First-principles data

## a-InGaZnO (In:Ga:Zn = 3:1:1), In atom (bonded to 6 O; 2.70 Å from the defect) at interstitial H (charge -1; as a hydroxyl; nearest metals In at 2.7 Å, In at 2.7 Å, In at 2.7 Å, In at 2.8 Å and Ga at 3.1 Å)
r2SCAN meta-GGA results
remark: not checked against measurements; a learned potential made the glass; metals trap two of the electrons, and in HSE06 such forms are almost never as stable as charge +1; includes a lasting rearrangement of the glass; without the cell's charged background, about 0.2 eV higher per unit of positive charge; with the core hole its sign may differ
initial-state In 1s binding-energy shift (relative to its element's mean in the defect-free film): -0.48 eV
initial-state In 1s binding-energy shift (relative to the same atom without the defect): 0.15 eV

## Zr solute at the Σ13 (510)/[001] symmetrical tilt grain boundary of fcc Cu, one solute atom per 0.98 nm²
RPBE results
remark: only its sign in r2SCAN was checked against measurements
Rice-Wang change in the work of separation per solute atom (negative if embrittling) (solute left where the cleavage finds it): 1.45 eV

## sapphire (Al2O3), pair made of magnesium at the aluminum position and silicon at the aluminum position (MgAl–SiAl), charge +1, spin 1/2, about C1 symmetry, nucleus: Al with 6 O at 1.83 to 1.98 Å, 1.87 Å from the atom with the most spin
HSE06 hybrid DFT results
remark: the isotropic part lacks core polarization
isotropic ²⁷Al hyperfine coupling a: -23.9 MHz
axial ²⁷Al hyperfine coupling b (A∥ = a + 2b): 0.94 MHz

## GaP:Se (F-43m, N_Se = 3.9×10²⁰ cm⁻³, 1.56% of P sites), periodic array of neutral dopants, at the undoped r2SCAN lattice, no spin-orbit coupling
TASK on r²SCAN geometries results
remark: not checked against measurements; the sampled k-points may miss some valleys
Fermi level above the conduction band edge (undoped host with as many electrons in jellium): 0.147 eV

## anatase (TiO2), pair made of aluminum at the titanium position and fluorine at the oxygen position (AlTi–FO), charge +1, spin 1/2, about C1 symmetry, nucleus: O with 3 Ti at 1.91 to 2.00 Å, 2.71 Å from the atom with the most spin
HSE06 hybrid DFT results
remark: a lower, rearranged state exists
principal ¹⁷O hyperfine value (smallest in size): -2.06 MHz
principal ¹⁷O hyperfine value (middle in size): -2.21 MHz
principal ¹⁷O hyperfine value (largest in size): -22.8 MHz
core-polarization part of the isotropic ¹⁷O hyperfine coupling: 5.74 MHz

## a-HfO2 on a-In3GaZn2O8, Hf atom (bonded to 7 O at 2.03 to 2.22 Å; 2.1 Å from the defect's centre; 6.1 Å into the amorphous HfO2 from the other interface) at an O vacancy (charge +2; 4.4 Å into the amorphous HfO2 from the interface) in a stack
HSE06 ΔSCF results
remark: atoms' shifts narrowly missed their lab check; one small model of the interface; includes a wider rearrangement of the stack; atoms move off their sites; the defect has rebonded away from its first site; the frozen core made Hf's shifts 21% too large in test molecules
core-level Hf 4f binding-energy shift (relative to the same atom without the defect): 0.40 eV

## CH2CHCHC/NiSi(010) (Ni/Si-terminated, axis convention b < a < c)
rev-vdW-DF2 results
remark: this method missed its lab check
formation energy (against CH4(g) and H2(g)): 3.45 eV

## Sn_6/1T-PtSe2 (monolayer), unreacted with the surface
r²SCAN+rVV10 results
remark: this method missed its lab check
energy of the heaped or upright form less the flat-lying form: -0.90 eV

## β-Si3N4(0001) with 6.0 NH2/nm² and 6.0 NH/nm², band of the scissor of NH2 bonded to Si (2 modes per cell) at the reacting site after the step N-H* + SiPh(OMe)3 → N-SiPh(OMe)2* + MeOH, 1.5 nm² cell
rev-vdW-DF2 results
remark: such values missed their lab check in r2SCAN+rVV10; the product may have lower forms
harmonic wavenumber (intensity-weighted mean): 1479 cm-1

## 6-fold site of α-AlF3(01-12), reaction Al* + 3 F* + 3 Hacac(g) → Al vacancy + Al(acac)3(g) + 3 HF(g) at a top Al atom (originally bonded to 6 F), 1.92 nm² cell
RPBE//r²SCAN+rVV10 results
remark: r2SCAN+rVV10 missed its lab check on which materials etch
overall reaction energy per atom removed: 3.11 eV

## the reaction NiCp(NO)(g) + 23/2 O3(g) → Ni(s) + 5 CO2(g) + 1/2 N2(g) + 23/2 O2(g) + 5/2 H2O(g)
CCSD(T) with measured sublimation enthalpies results
reaction enthalpy at 298 K: -45.98 eV

## InAl3P4 (P-43m), cerium at the indium position (CeIn), an ordered alloy
DD-RSH-CAM results
distance from the Ce atom to its nearest neighbour, P (charge +1): 2.63 Å
displacement of the Ce atom from the lattice site (charge +1): 0.03 Å
distance from the Ce atom to its nearest neighbour, P (charge 0): 2.74 Å
displacement of the Ce atom from the lattice site (charge 0): 0.04 Å

## perovskite-phase CaTiO3 with Na occupying 2 of the Ca sites and Nb occupying 2 of the Ti sites in 8 formula units, one quasi-random cell, stress-free, space group P1
r²SCAN+rVV10 results
remark: not checked against measurements
share of O in the valence band edge: 0.95
share of Ti in the conduction band edge: 0.71
share of Nb in the conduction band edge: 0.23
share of O in the conduction band edge: 0.05

## F-terminated wurtzite ZnO(10-10) with 11.9 F/nm², ligand transfer F* + CH3COCl → Cl* + CH3COF, which hands Cl to a top Zn atom (originally bonded to 4 F and 1 O), 1.34 nm² cell
HSE06-D3(BJ)//r²SCAN+rVV10 results
remark: r2SCAN+rVV10 missed its lab check on barriers; a higher saddle may lie on the way; other bonds change too; the barrier may be largely the molecule's release from another site; the surface is metastable, as it has a lower form
activation barrier (from the adsorbed state): 0.58 eV

## reaction [Al(H2O)6]³⁺ + C9H6NO⁻ ⇌ [Al(C9H6NO)(H2O)4]²⁺ + 2 H2O in aqueous solution, ligand, in any protonation state: 8-hydroxyquinolinate
ωB97M-V/SMD//B3LYP-D4 with 12 explicit outer waters results
remark: this method missed its lab check; the method's mean absolute error on like measurements is 2.5 log units
log10 of the binding constant at 25 °C: 11.4
standard Gibbs energy of reaction at 25 °C: -65.0 kJ/mol

## HfO2 (Pca21), Sc on Hf's site next to a vacancy of O, charge +2, spin 1/2, on the O site with 3 Hf at a mean 2.10 Å, about C1 symmetry, nucleus: Sc with 6 O at 2.05 to 2.26 Å, part of the defect, 2.26 Å from the atom with the most spin
PBEsol on HSE06 geometries results
remark: not checked against measurements; the electron may be partly the host's own; the sign means little, as η is near 1
quadrupole coupling eQVzz/h of ⁴⁵Sc: -32.0 MHz